Within LDA, TaAsO [P21/c] (remark: doubtful: it includes the strain energy of another functional's geometry) is found to have an E_form of -1.5 eV atom⁻¹.